Task: estimate the DFT-PBEsol result for RuTlLiH6 (P312).
Answer: incompressibility 40 GPa

Q: What does SevenNet-0 (machine-learned potential) give for PbSiTeO6 (P312)?
A: The minimum optical phonon frequency ω_min at the Γ point (imaginary modes negative) is 75.87 cm^-1.